Simulation summary

According to PET-OMat-S (machine-learned potential), Fe<sub>3</sub>Sn (No. 194) (-0.5% biaxial strain in the (10-10) plane) has an energy relative to the unstrained structure of 0.469 meV/atom and an average in-plane stress (σ<sub>xx</sub> + σ<sub>yy</sub>)/2 (tensile > 0) of -1.140 GPa.
At the r2SCAN meta-GGA level, Be<sub>2</sub>Mg<sub>3</sub>Se<sub>2</sub>Te<sub>3</sub> (No. 160) (on the lattice of Be2Cd3Se2Te3) shows an average nearest-neighbour interatomic distance of 2.548 angstrom and an avg. NN distance at the Mg site (4 neighbors) of 2.690 angstrom.
According to r2SCAN meta-GGA, Ba<sub>2</sub>CoCuN<sub>2</sub> (No. 47) has a net spin moment of 0.0 μB per atom.
According to r2SCAN-L, HBr (No. 225) (at 1.5 GPa) has a reflectivity R(λ = 589 nm) of 46.62 %, an index of refraction n for 589 nm light of 4.120, an extinction coefficient k at 589 nm of 2.159, an index of refraction n for 193 nm light of 0.830 and an extinction coefficient k at 193 nm of 0.078.